[r2SCAN+rVV10] monoclinic (P21/c) ZrO2 with Nd on 6.25% of the cation sites and compensating vacancies on 1.56% of the O sites, stress-free, one quasi-random Zr30Nd2O63 cell: mean Born charge of neodymium = 4.16 e, mean Born charge of zirconium = 5.28 e, mean Born charge of oxygen = -2.64 e
[r2SCAN+rVV10] Nd-doped monoclinic HfO2 (P21/c) with Nd on 12.5% of cation sites and charge-compensating vacancies on 3.12% of O sites, zero external stress, random alloy modelled by one Hf28Nd4O62 SQS: mean Born charge of neodymium = 4.10 e, mean Born charge of hafnium = 5.08 e, mean Born charge of oxygen = -2.56 e
[r2SCAN+rVV10] polar orthorhombic (Pca21) ZrO2 with Nd on 6.25% of the cation sites and compensating vacancies on 1.56% of the O sites, (001) film at +2% biaxial strain, one quasi-random Zr30Nd2O63 cell: mean Born charge of neodymium = 4.15 e, mean Born charge of zirconium = 5.34 e, mean Born charge of oxygen = -2.68 e